DFT results

crystal, system, theory, remark, IR intensity per cell from the dynamic dipole normal to the surface [km/mol]
α-cristobalite SiO2(101) with 4.9 single silanols per nm², "band of the antisymmetric deformation of CH3 bonded to N (12 modes per cell) at the reacting site after the step Hf-O-H* + Hf(NMe2)4 → Hf-O-Hf(NMe2)3* + HNMe2 (earlier: HfCl4 binds at O-H and loses Cl as HCl, then H2O replaces the grafted group's Cl with OH, releasing HCl (three times)), 1.6 nm² cell", rev-vdW-DF2, not checked against measurements; the product may have lower forms, 37